DFT results

## GdPt2Si2 in P4/nmm, No. 129
r2SCAN results
square root of the per-axis mean-square displacement (MSD) of Gd at 298 K: 0.076 Å
square root of the per-axis mean-square displacement (MSD) of Pt at 298 K: 0.081 Å
square root of the per-axis mean-square displacement (MSD) of Si at 298 K: 0.079 Å

## SnB4S7 in Pmn21, No. 31
r2SCAN results
square root of the per-axis mean-square displacement (MSD) of Sn at 298 K: 0.108 Å
square root of the per-axis mean-square displacement (MSD) of B at 298 K: 0.078 Å
square root of the per-axis mean-square displacement (MSD) of S at 298 K: 0.075 Å

## Na2BeB2O5 in C2/c, No. 15
r2SCAN results
square root of the per-axis mean-square displacement (MSD) of Na at 298 K: 0.116 Å
square root of the per-axis mean-square displacement (MSD) of Be at 298 K: 0.092 Å
square root of the per-axis mean-square displacement (MSD) of B at 298 K: 0.088 Å
square root of the per-axis mean-square displacement (MSD) of O at 298 K: 0.103 Å

## ScSb3Te6 in R-3m, No. 166
r2SCAN+rVV10 results
square root of the per-axis mean-square displacement (MSD) of Sc at 298 K: 0.110 Å
square root of the per-axis mean-square displacement (MSD) of Sb at 298 K: 0.124 Å
square root of the per-axis mean-square displacement (MSD) of Te at 298 K: 0.110 Å

## alpha-uranyl hydroxide
r2SCAN+rVV10 results
square root of the per-axis mean-square displacement (MSD) of U at 298 K: 0.074 Å
square root of the per-axis mean-square displacement (MSD) of O at 298 K: 0.104 Å
square root of the per-axis mean-square displacement (MSD) of H at 298 K: 0.149 Å

## warwickite-type MgGaO(BO3)
r2SCAN results
square root of the per-axis mean-square displacement (MSD) of Mg at 298 K: 0.071 Å
square root of the per-axis mean-square displacement (MSD) of Ga at 298 K: 0.063 Å
square root of the per-axis mean-square displacement (MSD) of B at 298 K: 0.065 Å
square root of the per-axis mean-square displacement (MSD) of O at 298 K: 0.071 Å

## FeAsP in Pmn21, No. 31
r2SCAN results
square root of the per-axis mean-square displacement (MSD) of Fe at 298 K: 0.050 Å
square root of the per-axis mean-square displacement (MSD) of As at 298 K: 0.057 Å
square root of the per-axis mean-square displacement (MSD) of P at 298 K: 0.058 Å

## AgVP2S6 in P2/c, No. 13
r2SCAN+rVV10 results
square root of the per-axis mean-square displacement (MSD) of Ag at 298 K: 0.219 Å
square root of the per-axis mean-square displacement (MSD) of V at 298 K: 0.109 Å
square root of the per-axis mean-square displacement (MSD) of P at 298 K: 0.105 Å
square root of the per-axis mean-square displacement (MSD) of S at 298 K: 0.124 Å

## ZnInGaTe4 in I-4, No. 82
r2SCAN+rVV10 results
square root of the per-axis mean-square displacement (MSD) of Zn at 298 K: 0.129 Å
square root of the per-axis mean-square displacement (MSD) of In at 298 K: 0.120 Å
square root of the per-axis mean-square displacement (MSD) of Ga at 298 K: 0.123 Å
square root of the per-axis mean-square displacement (MSD) of Te at 298 K: 0.117 Å

## Fe2Se3 in C2/m
r2SCAN results
square root of the per-axis mean-square displacement (MSD) of Fe at 298 K: 0.123 Å
square root of the per-axis mean-square displacement (MSD) of Se at 298 K: 0.103 Å

## FeCo2B in Pnma, No. 62
r2SCAN results
square root of the per-axis mean-square displacement (MSD) of Fe at 298 K: 0.068 Å
square root of the per-axis mean-square displacement (MSD) of Co at 298 K: 0.062 Å
square root of the per-axis mean-square displacement (MSD) of B at 298 K: 0.075 Å

## Gd3CuSnS7 in P63, No. 173
r2SCAN results
square root of the per-axis mean-square displacement (MSD) of Gd at 298 K: 0.099 Å
square root of the per-axis mean-square displacement (MSD) of Cu at 298 K: 0.125 Å
square root of the per-axis mean-square displacement (MSD) of Sn at 298 K: 0.093 Å
square root of the per-axis mean-square displacement (MSD) of S at 298 K: 0.097 Å

## Ba2MgMoO6 in Fm-3m
r2SCAN results
square root of the per-axis mean-square displacement (MSD) of Ba at 298 K: 0.075 Å
square root of the per-axis mean-square displacement (MSD) of Mg at 298 K: 0.072 Å
square root of the per-axis mean-square displacement (MSD) of Mo at 298 K: 0.055 Å
square root of the per-axis mean-square displacement (MSD) of O at 298 K: 0.081 Å

## SrZr4N6 in Cmcm
r2SCAN results
square root of the per-axis mean-square displacement (MSD) of Sr at 298 K: 0.070 Å
square root of the per-axis mean-square displacement (MSD) of Zr at 298 K: 0.059 Å
square root of the per-axis mean-square displacement (MSD) of N at 298 K: 0.068 Å

## ScOBr (scandium oxybromide) in Pmmn, No. 59
r2SCAN+rVV10 results
square root of the per-axis mean-square displacement (MSD) of Sc at 298 K: 0.083 Å
square root of the per-axis mean-square displacement (MSD) of O at 298 K: 0.087 Å
square root of the per-axis mean-square displacement (MSD) of Br at 298 K: 0.143 Å

## Ca2HfZrO6 in P21/c, No. 14
r2SCAN results
square root of the per-axis mean-square displacement (MSD) of Ca at 298 K: 0.085 Å
square root of the per-axis mean-square displacement (MSD) of Hf at 298 K: 0.056 Å
square root of the per-axis mean-square displacement (MSD) of Zr at 298 K: 0.058 Å
square root of the per-axis mean-square displacement (MSD) of O at 298 K: 0.083 Å

## Sr2YTaO6 in P21/c
r2SCAN results
square root of the per-axis mean-square displacement (MSD) of Sr at 298 K: 0.087 Å
square root of the per-axis mean-square displacement (MSD) of Y at 298 K: 0.062 Å
square root of the per-axis mean-square displacement (MSD) of Ta at 298 K: 0.056 Å
square root of the per-axis mean-square displacement (MSD) of O at 298 K: 0.091 Å

## LiCoF4 in P21/c
r2SCAN+U results
square root of the per-axis mean-square displacement (MSD) of Li at 298 K: 0.132 Å
square root of the per-axis mean-square displacement (MSD) of Co at 298 K: 0.077 Å
square root of the per-axis mean-square displacement (MSD) of F at 298 K: 0.106 Å

## Cu2FeSiSe4 in I-42m, No. 121
r2SCAN results
square root of the per-axis mean-square displacement (MSD) of Cu at 298 K: 0.127 Å
square root of the per-axis mean-square displacement (MSD) of Fe at 298 K: 0.110 Å
square root of the per-axis mean-square displacement (MSD) of Si at 298 K: 0.092 Å
square root of the per-axis mean-square displacement (MSD) of Se at 298 K: 0.098 Å

## BaCuTe2O7 in Ama2, No. 40
r2SCAN results
square root of the per-axis mean-square displacement (MSD) of Ba at 298 K: 0.087 Å
square root of the per-axis mean-square displacement (MSD) of Cu at 298 K: 0.078 Å
square root of the per-axis mean-square displacement (MSD) of Te at 298 K: 0.067 Å
square root of the per-axis mean-square displacement (MSD) of O at 298 K: 0.091 Å

## hexagonal Mn3Ga
r2SCAN results
square root of the per-axis mean-square displacement (MSD) of Mn at 298 K: 0.082 Å
square root of the per-axis mean-square displacement (MSD) of Ga at 298 K: 0.080 Å

## Ca2Ga2Se2S3 in P-3m1
r2SCAN+rVV10 results
square root of the per-axis mean-square displacement (MSD) of Ca at 298 K: 0.099 Å
square root of the per-axis mean-square displacement (MSD) of Ga at 298 K: 0.103 Å
square root of the per-axis mean-square displacement (MSD) of Se at 298 K: 0.100 Å
square root of the per-axis mean-square displacement (MSD) of S at 298 K: 0.103 Å

## Fe2Ni in Cmcm, No. 63
r2SCAN results
square root of the per-axis mean-square displacement (MSD) of Fe at 298 K: 0.069 Å
square root of the per-axis mean-square displacement (MSD) of Ni at 298 K: 0.074 Å

## Gd(SeO3)Cl in Pnma, No. 62
r2SCAN results
square root of the per-axis mean-square displacement (MSD) of Gd at 298 K: 0.094 Å
square root of the per-axis mean-square displacement (MSD) of Se at 298 K: 0.103 Å
square root of the per-axis mean-square displacement (MSD) of Cl at 298 K: 0.161 Å
square root of the per-axis mean-square displacement (MSD) of O at 298 K: 0.132 Å